DFT results

Formula; System; Functional; Remark; Binding energy (positive if bound) relative to interstitial H 5.8 Å into the amorphous InGaZn4O7, Fermi level at mid-gap of amorphous InGaZn4O7 [eV]
N replacing O, plus added H, near the interface of an amorphous HfO2 layer on amorphous InGaZn4O7; 0.5 Å into the amorphous InGaZn4O7 from interface 1; r2SCAN; "one site in one model; the defect moves or rebonds away from this site; the passivant doesn't stay bonded at the defect; includes a wider rearrangement of the stack; its depth differs with its charge; not checked against measurements"; 0.10